First-principles data

CaZnO2 (calcium zinc oxide) in #166 by r2SCAN -> net moment 0.0 μB per atom
ReNCl2 in #44 by rev-vdW-DF2 -> net moment 0.0 μB per atom
Li3Sr2MnN4 (lithium strontium manganese nitride) in #15 by r2SCAN -> net moment 0.0 μB per atom
MnZnGe (manganese zinc germanide) in #129 by r2SCAN (remark: the magnetic order is undecided) -> net moment 0.0 μB per atom